DFT results

Crystal, Space group, System, Theory, Remark, Result
K3Zn7TlSn6Sb10, "R3c, no. 161", (12-32)-oriented surface, r2SCAN, may be polar, E_surf 0.41 J/m²
Y3Sn2SbTe8, "C2/m, no. 12", -, r2SCAN+rVV10, -, crystallographic density Dx 5.65 g/cc; ΔE vs. competing phases 53 meV atom⁻¹; cohesive energy 3.99 eV per atom
NaCo2As2, "I4/mmm, no. 139", -, r2SCAN, -, r2SCAN resistivity of a square wire of width 8 nm at 300 K 45.4 μΩ cm
MoBO3, "R-3c, no. 167", -, r2SCAN+U, -, frequency of the most intense infrared-active mode 1232 cm^-1; IIR of the most intense line 2967 km/mol per formula unit; total IR intensity per unit volume 89.56 km/mol per Å³; IR intensity ratio I_max/ΣI 65 %; highest Γ-point phonon frequency without LO–TO splitting 1267 cm^-1
C22H3, "P-1, no. 2", -, HSE06, -, calculated band gap 0.00 eV
Tl4PdI6, "P4/mnc, no. 128", -, r2SCAN+rVV10, -, crystallographic density Dx 6.97 g/cc; ΔE vs. competing phases 54 meV atom⁻¹; cohesive energy 2.57 eV per atom
TaW2ReS8, "Pmmn, no. 59", temperature: 300, r2SCAN+rVV10, -, "maximum directional lattice thermal conductivity at 300 K from the Boltzmann transport equation with r2SCAN 110.32 W/m·K; lattice contribution to the thermal conductivity at 300 K (directional average, single isotope per element, r2SCAN + BTE) 83.80 W/m·K; four-phonon scattering rate of heat-carrying phonons normalized to their total rate at 300 K (Boltzmann equation, r2SCAN functional) 4.6 %; phonon mean-free-path at a normalised accumulated thermal conductivity of 0.5 at 300 K (Peierls–Boltzmann equation, r²SCAN) 252.3 nm; κL along a at 300 K (BTE, r2SCAN) 110.32 W/m·K; phonon thermal conductivity along b at 300 K from r²SCAN Boltzmann transport calculations 3.52 W/m·K"
TiV2O6, "P42/mnm, no. 136", (110)-oriented surface, r2SCAN, -, E_surf 0.56 J/m²
Ti2Nb3Co4CuSi5, "I-4m2, no. 119", -, r2SCAN, -, magnetic moment 0.00 Bohr magnetons per atom
KBa2Bi2O7, "I4/mmm, no. 139", (001)-oriented surface, r2SCAN, -, WF 2.47 eV
Ta2In2CS2, "R-3m, no. 166", -, r2SCAN, -, "current spin polarization P (majority minus minority) 0.00 %; smallest unscreened plasma frequency for any polarisation direction 2.53 eV; maximum directional plasma frequency ωp,max 6.93 eV; resistivity–MFP product 14.2 10⁻¹⁶ Ω m²; ρλ along the best axis 10.4 10⁻¹⁶ Ω m²; product of bulk resistivity and mean free path along the least favourable axis 52.2 10⁻¹⁶ Ω m²"
Rb2PrSbSe4, "P21/m, no. 11", -, HSE06, 4f levels left out, calculated band gap 1.26 eV
BiScTe3, "Pnma, no. 62", "temperature: 600, bands: hse06, carriers: holes, doping: 19", strained cells' stresses (r2SCAN+rVV10), -, longitudinal modulus used as AMSET input 51 GPa
ordered AuCd0.75Zn0.25, "Pmma, no. 51", -, r2SCAN, -, rigidity modulus 20 GPa; Young's modulus of elasticity 57 GPa
ordered W0.5Mo0.5B2, "R3m, no. 160", -, r2SCAN, -, formation enthalpy -0.40 eV per atom
Tb4FeCr3O12, "P2/m, no. 10", -, r2SCAN+rVV10, without scattering by spins, "κL along a at 300 K (BTE, r2SCAN) 10.82 W/m·K; phonon thermal conductivity along b at 300 K from r²SCAN Boltzmann transport calculations 15.06 W/m·K; c-axis lattice thermal conductivity at 300 K from the Boltzmann transport equation with r2SCAN 9.11 W/m·K; lattice contribution to the thermal conductivity at 300 K (directional average, single isotope per element, r2SCAN + BTE) 11.70 W/m·K; maximum directional lattice thermal conductivity at 300 K from the Boltzmann transport equation with r2SCAN 15.06 W/m·K"